Within DFT (r2SCAN), O6RuSr2Y in Fm-3m is found to have a formation energy from the elements of -2.69 eV atom⁻¹.
Within DFT (r2SCAN), KNaLiPS4 in I-4 is found to have a formation energy from the elements of -1.12 eV atom⁻¹.
Within r²SCAN+rVV10, Cl4Cs2I2Ta in I4/mmm is found to have a formation energy from the elements of -1.73 eV atom⁻¹.
fluorite-type F2Mn was studied in r²SCAN+U, where its formation energy from the elements equals -2.93 eV atom⁻¹. Experimentally, F2Mn (P42/mnm) has a formation enthalpy of -190 kcal/mol, or -2.75 eV/atom (298 K).